TASK run on KLi2AsBr6 (R-3), (10-10) surface, 7.7 Å film finished: ionization energy = 6.76 eV
HSE06 run on ordered Sr0.5Ca0.5O (P4/mmm, no. 123) finished: theoretical widest DOS gap near the Fermi level E_F = 4.937 eV, theoretical highest occupied to lowest unoccupied eigenvalue gap = 4.937 eV